Computed values

compound; symmetry; method; G-modulus [GPa]; Young's modulus [GPa]
NaTiO2F; Pnma; r2SCAN; 75.8; 187
CsSbTe2; R-3m, no. 166; r2SCAN+rVV10; 16.7; 42
MgCuBe; P4122; r2SCAN; 75; 179
NaLiTe; P63/mmc, no. 194; r2SCAN; 15; 37